1. gaseous SiH2(NsBu2), name: (di-sec-butylamido)dihydridosilicon: ωB97M-V without VV10//ωB97X-D3(BJ) (remark: not checked against measurements) electronic contribution to the mean static polarizability 21.0 Å^3
2. α-cristobalite SiO2(101) with 4.9 single silanols per nm², reaction O-H* + B2H6 → O-B2H5* + H2 (first ligand exchange), 1.63 nm² cell: rev-vdW-DF2//r2SCAN+rVV10 (remark: not checked against measurements) E_ads before reaction (negative = bound) -0.26 eV, E(separated products, best site found) − E(separated reactants) -0.87 eV
3. InGaZnO4 glass, reaction Ga-O + H2 → Ga-H + H-O of one molecule with one Ga-O bond, at one 2.13 Å bond picked for a low transition state, with the attacked Ga bonded to 5 O, and the leaving O to 2 Zn, 1 In and 1 Ga at angles of 93°, 121° and 129° to the bond: r2SCAN+rVV10 (remark: this method missed its lab check on reaction energies; a learned potential made the glass; the search is unsure in glasses with a metal; reducing the cations instead may be far more favourable) G(products) − G(reactants) at 25 °C with each gas at 1 bar 1.21 eV, G(products) − G(reactants) at 400 °C with each gas at 1 bar 1.71 eV, G(products) − G(reactants) at 900 °C with each gas at 1 bar 2.38 eV
4. Ni/Si-terminated NiSi(111) with one Si atom 4.9 Å below the surface replaced by Mo, b < a < c setting: rev-vdW-DF2 (remark: this method missed its lab check on pure metals) ΔE_sub (Mo from Mo(s), Si to Si(s)) 2.67 eV
5. the gas-phase dissociative ionization e⁻ + W(CO)4(NCMe) → W(CO)3(NCMe)⁺ + CO + 2 e⁻, NCMe: acetonitrile: PBE0-D3(BJ)//ωB97X-D3(BJ) (remark: not checked against measurements) reaction threshold energy from thermochemistry at 0 K 8.96 eV
6. gas-phase reaction GaHBr2 → GaHBr + Br: PBE0-D3(BJ) (remark: not checked against measurements) BDE_298 357.9 kJ/mol, reaction entropy at 298 K and 1 bar 135 J/(mol K)
7. pristine (0001) facet of α-phase Al2O3, surface Al atom (bonded to 5 O; 1.6 Å below the adsorbate-free surface's top heavy atom) beside reacted MoF6 (split into F4Mo (on Al and O) and 2 × F (on Al)), 0.73 nm⁻² coverage: r2SCAN ΔSCF on r2SCAN+rVV10 geometries (remark: its lab check passed, but had no case like this; other products may be lower) ΔEB(Al 2p3/2) relative to the substrate line 0.78 eV, initial-state Al 2p3/2 chemical shift referenced to the substrate signal 0.70 eV, final-state contribution to the Al 2p3/2 core-level shift relative to the substrate peak 0.08 eV
8. surface reaction SiF3N(CH3)2(ads) → SiF2N(CH3)2(ads) + F(ads) on C49-TiSi2(021) with Si termination (lattice parameters a < c < b): harmonic transition-state theory on r2SCAN+rVV10//rev-vdW-DF2 (remark: the same calculation in rev-vdW-DF2 missed its lab check on barriers; DFT didn't follow the whole path) log10(kf/s⁻¹) at 200 °C 5.6, log10(kf/s⁻¹) at 300 °C 6.5, log10(kf/s⁻¹) at 400 °C 7.2, log10 of the backward rate constant in site⁻¹ s⁻¹ at 300 °C and unit coverages 4.6, log10 of the reactive sticking coefficient at 300 °C -6.1
9. a regular Zn-O bond near the interface of amorphous Al2O3 on amorphous InGa3Zn2O8, 0.5 Å into the amorphous InGa3Zn2O8 from interface 2, total charge 0, reaction: among the atoms of Zn-O + H2O, a step that breaks O-Al, Al-O and O-H and forms In-O, O-Al and O-H: HISS (remark: one path at one site in one model; a more direct path may be much lower; not checked against measurements) forward activation energy 0.54 eV, reverse energy barrier 0.25 eV
10. Nb on W's site beside N on Se's site in free-standing monolayer 2H-WSe2: rev-vdW-DF2 (remark: not checked against measurements) formation energy when neutral (from bcc Nb, N2 gas, bcc W and solid Se) -0.02 eV
11. 4H-SiC (P63mc), B interstitial defect (B(i)), μ_tot(q = +3) = 0 μB, μ_tot(q = +2) = 1 μB, q = +2 in a metastable atomic configuration: HSE06 + one-dimensional multiphonon theory (remark: one vibration describes it poorly; from an extrapolated curve; near or past the s-wave limit, so it only shows fast capture; such values missed their lab check badly, and real capture can be far faster) electron capture cross section by direct multiphonon emission at 300 K for the defect in charge state +3 3.2e-13 cm², electron capture cross section by direct multiphonon emission at 150 K for the defect in charge state +3 5.8e-13 cm², electron capture cross section by direct multiphonon emission at 450 K for the defect in charge state +3 2.4e-13 cm², Cn (300 K, direct multiphonon capture, defect charge q = +3 before capture) 6.3e-06 cm³/s, Eσ for electron capture near 300 K, initial charge state q = +3 -0.02 eV
12. ion-pair production of [CCl2]⁺ and [CCl2]⁻ from C2Cl4 by electron impact in the gas phase, parent molecule: tetrachloroethylene: B2GP-PLYP-D3(BJ)//ωB97X-D3(BJ) (remark: not checked against measurements) reaction threshold energy from thermochemistry at 0 K 12.46 eV
13. a single Mo adatom on Cu(111) with W in a quarter of its top layer: r2SCAN+rVV10 (remark: not checked against measurements; the adatom is metastable, as it's lower once it enters or rearranges the surface; it may sink or react before it hops; functionals disagree on its spin; the added element's arrangement is assumed) exchange diffusion barrier with a surface atom 0.667 eV
14. missing O atom near the interface of amorphous Al2O3 with amorphous InGaZnO4, 5.1 Å from interface 2 in a-Al2O3, coordinated by 3 Al: HISS (remark: one site in one model; includes a wider rearrangement of the stack; not converged with the cell's size; a lower structure may be missing; the same calculation in HSE06 missed its lab check) U_eff (q = +1) -1.73 eV
15. first transition state of the Si-N bond-breaking wet-etch reaction between aqueous HF and Si(NH2)2F-NH2 (SiN_x cluster model), 3 further explicit waters, etchant at 1 mol/L, associative path; at this point: Si-F forms: B3LYP-D4/C-PCM Si–N(leaving group) distance 1.682 Å, magnitude of the imaginary wavenumber 106 cm⁻¹, interatomic distance r(Si-F) for the developing bond 2.765 Å, ∠(incoming group···central atom–leaving group) 77 deg
16. an extra Rh atom in amorphous Al2O3, charge +2, Fermi level at mid-gap, mean over cells' lowest sites: r²SCAN (remark: not checked against measurements; a learned potential made the glass) dissolution energy relative to bulk Rh 3.71 eV, E_sol (ref. free Rh atom) -1.69 eV
17. CH3C(CH2)N on the Co/Si-terminated (100) surface of CoSi: r2SCAN+rVV10//rev-vdW-DF2 (remark: the same calculation in rev-vdW-DF2 missed its lab check; the energy of spin polarization is rev-vdW-DF2's; the slab's lower magnetic state isn't used) formation energy relative to CH4(g), NH3(g) and H2(g) 2.86 eV
18. gaseous RuCl3(NH2), name: amidotrichlororuthenium: ωB97M-V//ωB97X-D3(BJ) (remark: not checked against measurements; a ground state's spin is unsure) EA (adiabatic) 3.43 eV, VDE (anion) 4.19 eV
19. LaClBr + Cl⁻ channel of DEA to gaseous LaCl2Br: ωB97M-V//ωB97X-D3(BJ) (remark: not checked against measurements) reaction threshold energy from thermochemistry at 0 K 1.83 eV
20. B- and P-doped silica glass with B:P:Si = 3:2:14 (simulated as Si28B6P4O75), one Kr atom, bottleneck site of one cell, centred 1.66 Å from the nearest atom of the original gas-free glass, encircled by 7 Si, 1 B and 8 O ring atoms, nearest contact krypton to boron at 2.58 Å: PBE0-D3(BJ) on r2SCAN+rVV10 geometries (remark: not checked against measurements; the glass is a bond-switching model) activation energy for permeation, from the gas phase to the top of the easiest path through the glass 2.43 eV, Ea for diffusion (highest transition state on the easiest route through the glass vs. the most stable site) 2.69 eV
21. amorphous TiO2 surface bearing 4.1 OH groups per nm², reaction MoCl5 → MoCl4* + Cl* at a full inhibitor layer of acetylacetone (enol) (bound by Hacac + OH* → C5H7O2* + H2O; 2.0 per nm²), A = 1.46 nm² per cell: rev-vdW-DF2//r2SCAN+rVV10 (remark: not checked against measurements; in the adsorbed product the ligand only bridges to the surface; one patch of a glass that a learned potential made) ΔEr for forming the adsorbed products from the non-interacting reactants -1.18 eV
22. polar orthorhombic (Pca21) Hf0.5Zr0.5O2 with Te on 12.5% of the cation sites, stress-free, one quasi-random Hf14Zr14Te4O64 cell, uniform polarization reversal through the tetragonal structure: r²SCAN (remark: not checked against measurements; the tetragonal structure is distorted) energy barrier to polarisation reversal, ΔEb 72.7 meV per formula unit, E_reversed − E_initial (dopants fixed in place) 1.3 meV per formula unit, ferroelectric polarization Ps along c, half of the total reversal 2P_s 42.1 μC/cm²
23. Ca3Tl5 (Cmcm), r2SCAN structure, axes b < a < c: LAK ballistic-limit conductance per cross-sectional area, current crossing the (111) plane 0.281 ×10¹⁵ S/m²
24. gas-phase reaction GeH3I → GeH2I + H: a collision-limit estimate on r2SCAN-D4//PBE0-D3(BJ) (remark: not checked against measurements) upper-bound log10 k(p→∞) at 200 °C, with k in s⁻¹ -18.8, upper-bound log10 k(p→∞) at 300 °C, with k in s⁻¹ -12.5, upper-bound log10 k(p→∞) at 400 °C, with k in s⁻¹ -8.0
25. elementary step cyclo[C(CH2)CHCHCHCH]* → cyclo[C(CH)CHCHCHCH]* + H* on the Rh(211) surface: harmonic transition-state theory on RPBE//rev-vdW-DF2 log10(kf/s⁻¹) at 200 °C 4.9, log10(kf/s⁻¹) at 300 °C 6.2, log10(kf/s⁻¹) at 400 °C 7.2, log10 of the backward rate constant in site⁻¹ s⁻¹ at 300 °C and unit coverages 9.0, log10 of the reactive sticking coefficient at 300 °C 0.0
26. Si-rich a-SiN:H with 13 at.% H (Si52N56H16 model), reaction Si-H + HF → Si-F + H2 of one molecule with one Si-H bond, one typical site, r(Si–H) = 1.47 Å, CN of attacked Si = 1 H + 3 N, CN of leaving H = 1 Si: r2SCAN on r2SCAN+rVV10 geometries (remark: not checked against measurements; the glass is a bond-switching model) energy of the molecular precursor state relative to the gas-phase molecule plus the empty glass 0.34 eV
27. gaseous NiS, name: nickel monosulfide: PBE0-D3(BJ)//ωB97X-D3(BJ) (remark: the singlet is spin-contaminated, so the true gap is probably about twice this) ΔE_elec(singlet − triplet) 0.27 eV
28. adsorbate-free Mo (110) facet, Si atom (in C5H15N2Si; bonded to 2 N and C, and to 2 Mo of the surface) of reacted SiMe2(NMe2)2 (split into C5H15N2Si (on Mo) and CH3 (on Mo)), 0.89 nm⁻² coverage: r2SCAN ΔSCF on r2SCAN+rVV10 geometries (remark: its lab check passed, but had no case like this; other products may be lower) Si 2p3/2 core-electron binding energy (CEBE) from EF on a scale anchored to one measured line 100.31 eV
29. amorphous 1:3:2 indium-gallium-zinc oxide, H atom (neighbours Zn at 1.85 Å (which has 4 O); nearest O at 2.33 and 2.50 Å) with the most spin in its sphere at interstitial H (charge 0; as H on metal; nearest metals Zn at 1.9 Å, Zn at 2.5 Å, Ga at 2.5 Å, Zn at 2.7 Å and Ga at 3.0 Å): HSE06 on r2SCAN geometries (remark: a learned potential made the glass; the structure isn't a minimum in HSE06; this form is never the stable one in HSE06) ¹H a_iso 1135 MHz, principal ¹H hyperfine coupling constant of least magnitude 1132 MHz, principal ¹H hyperfine coupling constant of intermediate magnitude 1135 MHz, principal ¹H hyperfine coupling constant of greatest magnitude 1139 MHz
30. the gas-phase dissociative ionization e⁻ + V(SiH3)3 → V(SiH3)2 + SiH3⁺ + 2 e⁻: PBE0-D3(BJ)//ωB97X-D3(BJ) (remark: not checked against measurements) reaction threshold energy from thermochemistry at 0 K 9.75 eV
31. β-Si3N4(0001) covered with NH2 (6.0 nm⁻²) and NH (6.0 nm⁻²), band of the bend of NH bonded to two Si (the higher in wavenumber of 2 such; one mode per cell) at the reacting site before the step N-H* + SiMe3Cl → N-SiMe2Cl* + CH4, in-plane cell area of 1.5 nm²: rev-vdW-DF2 (remark: not checked against measurements) IIR per cell (E ⊥ surface) 8.3 km/mol
32. amorphous Ta2O5 surface bearing 4.7 OH groups per nm², reaction C4H12NSi* + H2O → C4H13NOSi + H* at a full inhibitor layer of bis(dimethylamino)dimethylsilane (bound by SiMe2(NMe2)2 + H* → SiC4H12N* + C2H7N; 3.1 per nm²), A = 1.27 nm² per cell: HSE06-D3(BJ)//r2SCAN+rVV10 (remark: r2SCAN+rVV10 missed its lab check on layers' densities and losses; one patch of a glass that a learned potential made; the slab has a lower form) ΔEr for forming the adsorbed products from the non-interacting reactants -0.37 eV, ΔE_rxn (separated reactants → separated products) 0.76 eV, by-product desorption energy 1.12 eV